| Compound | Case | Theory | Remark | Transport cross-section σ_tr at E = 100 eV [Å²] | Transport cross-section σ_tr at E = 300 eV [Å²] | Transport cross-section σ_tr at E = 1000 eV [Å²] | Transport cross-section σ_tr at E = 3000 eV [Å²] |
|---|---|---|---|---|---|---|---|
| Li–Co pair (neutral atoms, isolated) | collision treated classically, repulsive wall only, lowest state found, as a function of relative translational energy | scalar-relativistic CCSD(T) | not checked against measurements; less sure, as one determinant describes the pair poorly | 1.43 | 0.724 | 0.298 | 0.115 |